{"compound": "K6Na6BiAs3", "space_group": "Cm, monoclinic", "method": "r2SCAN meta-GGA", "mean distance from the As site to its 11 nearest neighbours [Å]": 3.380}